1. O vacancy with added S near the amorphous HfO$_{2}$/amorphous InGa$_{3}$Zn$_{2}$O$_{8}$ interface, within non-crystalline HfO$_{2}$, 0.2 Å from interface no. 1: HSE06 (remark: one site in one model; the glass itself may hold the carrier; includes a wider rearrangement of the stack; this method missed its lab check) ε(+4/0) − E$_{VBM}$, a-InGa$_{3}$Zn$_{2}$O$_{8}$ 2.74 eV
2. Sn_Ga with added H near the a-Al$_{2}$O$_{3}$/a-InGa$_{3}$Zn$_{2}$O$_{8}$ interface, within non-crystalline InGa$_{3}$Zn$_{2}$O$_{8}$, 0.7 Å from interface no. 1: r²SCAN (remark: one site in one model; one charge is only metastable; the glass itself may hold the carrier; an unsure charge correction; the same calculation in HSE06 missed its lab check) ε(+2/+1) − E$_{VBM}$, a-InGa$_{3}$Zn$_{2}$O$_{8}$ 2.27 eV